Computed values

With vdW-DF3-opt2, we obtain for Y5FeTe4 in I4/m a volume of 27.8 Å³/atom.
Calculations on monoclinic Zn₄SiGe₃O₁₂ in Cm, #8 with DFT-PBEsol yield a volume of 13.1 Å³/atom.
Calculations on Au5Ag4In2 in Pbam with SevenNet-l3i5 (machine-learned potential) yield a volume of 19.2 Å³/atom.
With DFT-HSE06, we obtain for monoclinic Zr₂HfCa₃N₆ in C2/m, #12 a volume of 13.1 Å³/atom.